DFT results

ordered Sb₂S₁.₅Se₁.₅ (P2₁/m, #11), -1% biaxial strain in the (001) plane by PBE+D3(BJ) -> hole effective mass mh* harmonically averaged over directions 0.489 m₀, strain energy Es 1.397 meV/atom, mean in-plane stress σ∥ (positive = tensile) -0.885 GPa
GaAlO₃ (Cm, #8), +3% biaxial strain in the (100) plane by DFT (PBEsol) -> hole effective mass mh* harmonically averaged over directions 3.687 m₀, strain energy Es 14.01 meV/atom, mean in-plane stress σ∥ (positive = tensile) 7.502 GPa
ordered In₀.₇₅Ga₀.₂₅Se₀.₆₂₅S₀.₃₇₅ (Pm, #6) by PBE+D3(BJ) -> hole effective mass mh* harmonically averaged over directions 0.194 m₀
Ca2TiSnO6 (P4/mmm), at 6 GPa by DFT (PBE) -> hole effective mass mh* harmonically averaged over directions 1.169 m₀